Computed values

formula	symmetry	case	functional	remark	result	lab value
SnHgS	Pmn21, no. 31	-	GGA-PBEsol	-	cell volume per atom 26.6 Å^3/atom	-
GaZn2Pt	P63/mmc, no. 194	-	r2SCAN+SOC	-	formation energy from the elements -0.45 eV per atom	-
Ni2TaGe3	P4/mmm, no. 123	-	HSE	-	density of states N(E) averaged over approximately E_F ± 0.4 eV 0.367 states/eV per atom	-
NbGeAs	I4mm, no. 107	-	GGA-PBEsol	-	density of states N(E) averaged over approximately E_F ± 0.2 eV 0.459 states/eV per atom; average band velocity magnitude at E_F 6.132 10⁵ m/s	-
ZnCoCa2O2Se2	P3m1, no. 156	-	GGA-PBEsol	not the ground state	stiffness matrix element C13 45.59 GPa; stiffness matrix element C33 91.64 GPa; stiffness matrix element C44 30.13 GPa; maximum local spin moment 2.015 μB; Voigt-Reuss-Hill Poisson ratio ν_VRH 0.305; isotropic aggregate V_P 4.882 km s⁻¹	-
SnSi4Ge2C	Pm	+2% biaxial strain in the (001) plane	r²SCAN	without LO-TO splitting	top zone-centre optical mode 734 cm-1	-
GeHf2C3	P3m1, no. 156	-	GGA-PBEsol	doubtful	one-third of the trace of the high-frequency dielectric tensor 14.40; direction-averaged n(0) 3.796	-
GaIn3As2P2	Pmm2, no. 25	-	r2SCAN+D3(BJ)-ATM	-	cell volume per atom 25.3 Å^3/atom	-
RbCsCaH4	I4mm	-	GW (G₀W₀@HSE06)	-	theoretical minimum vertical band gap 6.002 eV	-
HfPbSc2O6	R3, no. 146	-	SevenNet-0 (machine-learned potential)	-	formation energy from the elements -3.04 eV per atom	-
Ag2Cu3Pt	P-3m1, no. 164	-	EAM (force field)	-	lowest zone-centre optic mode frequency (negative when imaginary) 38.20 cm-1	-
AgPt4	I4/m, no. 87	cell parameters taken from Pt4Cu	HSE	without LO-TO splitting	top zone-centre optical mode 223 cm-1	-
Zr5Al	Cmmm	-	r2SCAN+rVV10	-	cell volume per atom 21.6 Å^3/atom	-
Co3FeMn2Si6	C2/m, no. 12	-	GGA-PBEsol	-	density ρ 6.827 g/cc; average nearest-neighbor distance 2.372 Å; unit-cell edge length a 7.798 Å; unit-cell edge length b 5.450 Å; cell parameter along the c axis 6.119 Å; ∠(a, c) of the conventional cell 107.1 °	-
MgCdS2	R3m	-0.5% uniaxial strain along [0001]	GGA-PBEsol	-	theoretical minimum vertical band gap 1.845 eV	-
AuCuPd2Sc2	Amm2, no. 38	-	HSE12s	-	cell volume per atom 17.0 Å^3/atom	-
TiZrHfSe6	P312, no. 149	under 1 GPa	r2SCAN+D3(BJ)	without LO-TO splitting	top zone-centre optical mode 265 cm-1	-
MnP-type tungsten phosphide	-	(010) in-plane biaxial strain of +1%	HSE	-	lowest zone-centre optic mode frequency (negative when imaginary) 122.5 cm-1	-
ZnPt4La	Cmmm, no. 65	-	HSE	-	cell volume per atom 18.3 Å^3/atom	-
Ga2AlRb3O6	C2/m, no. 12	-	GGA-PBEsol	-	directionally averaged hole effective mass (harmonic mean) 1.120 m_e; Hill shear modulus 62.18 GPa; E_Hill 158.8 GPa; Voigt-Reuss-Hill Poisson ratio ν_VRH 0.277; isotropic aggregate V_P 5.970 km s⁻¹	-
SnAgBa	C2, no. 5	-	HSE	-	theoretical band gap 0.00 eV	-
scheelite-type barium molybdate	I41/a, no. 88	(001) in-plane biaxial strain of -1.5%	HSE	-	theoretical band gap 5.63 eV	unstrained BaMoO4 (scheelite, I41/a): optical gap 4.47 eV (powder, ball-milled 30 min at 850 rpm, crystallite size 27 nm, UV-Vis absorption)
Al6TeO12	R-3	-	HSE	-	lowest zone-centre optic mode frequency (negative when imaginary) 240.3 cm-1	-
Mg2AlGa3O8	R-3m	-	GGA-PBEsol	-	static dielectric constant ε_0 9.8	-